Calculated properties

* ScZrP2 in R-3m, (11-20) surface, t_film = 7.4 Å: HSE06 theoretical band gap 0.00 eV
* delta-AuSn in P63/mmc, Pd substituting for Au, 1 in 16: PET-MAD-S 1.6 (machine-learned potential) substitution energy -0.70 eV
* Y3RhZn2 in P4/mmm, platinum-on-rhodium substitution, substitution level 1/4: optB88-vdW density of states within about 0.4 eV of the Fermi level 0.710 states/eV per atom
* Zr5RuCo4 in P4/mmm: PBEsol+SOC theoretical band gap 0.00 eV
* CaRhAl5 in P4/mmm, La substituting for Ca, 1 in 4: PET-OMAD-S (machine-learned potential) substitution energy -0.40 eV
* Mg4Ag3Ge in R-3m: SevenNet-l3i5 (machine-learned potential) (remark: without LO-TO splitting) highest zone-center phonon frequency 211 cm-1
* PdSiGe2P2 in P1: r²SCAN mean distance from Ge to its 4 nearest neighbours 2.403 Å
* In2SnBr2I2 in P-1, neutral tin-on-indium antisite defect, 35-atom supercell: GGA-PBEsol mean outward shift of the defect site's first shell of neighbours -0.124 Å, largest shift of a host atom 0.247 Å